First-principles data

Task: estimate the r²SCAN result for In dissolved in RhAl (rhodium aluminide) (Pm-3m, no. 221) (Δμ_i ≤ 0 and vacancy E_f ≥ 0 as the only bounds on the rich limits, no limits from other compounds) (remark: this method missed its lab check).
Answer: equilibrium activation energy of diffusion by Al vacancies, from its most stable site (Rh-rich) 2.08 eV and equilibrium activation energy of diffusion by Al vacancies, from its most stable site (Al-rich) 3.87 eV

Task: estimate the optB86b-vdW on r2SCAN geometries result for dissolved Fe in OsAl (Pm-3m) (rich limits set by the pure elements or spontaneous vacancies, ignoring other compounds) (remark: the same calculation in r2SCAN missed its lab check).
Answer: equilibrium activation energy of diffusion by Al vacancies, from its most stable site (Os-rich) 6.31 eV and equilibrium activation energy of diffusion by Al vacancies, from its most stable site (Al-rich) 8.43 eV